Computed values

Sn<sub>2</sub>AuNi<sub>3</sub>Sb [Cm, monoclinic]
functional: MACE-MPA-0 (machine-learned potential)
minimum optical phonon frequency ω<sub>min</sub> at the Γ point (imaginary modes negative): 60.52 1/cm

Cd3ZnSe3Te [Pmm2]
functional: vdW-DF
calculated E<sub>gap</sub>: 0.35 eV

GeCl3 [R-3], at 4 GPa
functional: GW (G0W0 from HSE06)
E<sub>onset</sub> (α = 10 μm⁻¹): 6.847 eV
imaginary refractive index (589 nm): 0.000

SnNiIr<sub>2</sub> [P4/mmm, tetragonal]
functional: DFT-PBEsol
elastic stiffness constant C<sub>13</sub>: 213.9 GPa
elastic stiffness constant C<sub>33</sub>: 325.7 GPa
elastic stiffness constant C<sub>44</sub>: 132.9 GPa
Poisson's ratio (Hill): 0.314
isotropic aggregate V<sub>P</sub>: 4.974 km s⁻¹
polycrystalline transverse sound velocity: 2.592 km s⁻¹

In<sub>3</sub>Pd<sub>4</sub> [R-3, rhombohedral]
functional: DFT-PBEsol
remark: without LO-TO splitting
highest Γ-point phonon frequency: 192 1/cm

Ta2ReS6 [Cm]
functional: vdW-DF-C09
density of states within about 0.2 eV of the Fermi energy: 0.383 states/eV per atom

Fe2PbSi [P4/mmm]
functional: PBEsol+DMFT
largest persistent d-electron local moment in the paramagnet: 1.229 μB
highest instantaneous on-site magnetic moment of the d electrons: 2.017 μB
quasiparticle mass enhancement factor m*/m<sub>b</sub>: 2.942

Mg3Au4Ga [P4/mmm]
functional: hybrid DFT (HSE06)
density of states within about 0.2 eV of the Fermi energy: 0.259 states/eV per atom

In<sub>2</sub>Ti<sub>6</sub>O [Fm-3m, cubic]
functional: DFT (LDA)
remark: doubtful: the gap is so narrow that the bands may be crossed or inverted
calculated smallest valence-to-conduction band gap at the same k-point: 0.145 eV

GeH3Cl [Cmc21]
functional: HSE06+BSE
electron–hole binding energy of the lowest direct excitonic state: 1.614 eV
lowest bright exciton energy: 4.661 eV
refractive index at 589 nm including excitonic effects: 1.831

ScRbS<sub>2</sub> [P6<sub>3</sub>/mmc, hexagonal]
functional: SevenNet-l3i5 (machine-learned potential)
formation energy: -1.73 eV atom⁻¹

Bi<sub>3</sub>Ba<sub>4</sub>LiO<sub>12</sub> [Im-3m, cubic]
functional: WC
remark: doubtful: it includes the strain energy of another functional's geometry
formation energy: -1.86 eV atom⁻¹